First-principles data

Compound; Case; Functional; Remark; Result
rearranged form of amorphous SiO2 with F; one impact of a neutral 5 eV H atom, incident along the normal, on a line that passes 0.56 Å from F 1.4 Å below the top and 0.92 Å from Si 2.3 Å below the top, slab at 0 K, at the moment of the greatest force on the projectile; r2SCAN molecular dynamics; "one trajectory, not a mean; a learned potential made the glass"; "force on the projectile 8.9 eV/Å; distance from the projectile to the nearest F atom 0.94 Å; depth of the projectile (below the host's highest atom, negative above it) 0.79 Å; kinetic energy of the projectile 1.13 eV"
CHCHCH* → C2H2* + CH* on Ni(111); -; rev-vdW-DF2; "this method missed its lab check; the saddle has no imaginary mode on a rigid slab; the barrier may be too low, as DFT didn't follow the whole path"; activation barrier from the adsorbed reactant 0.75 eV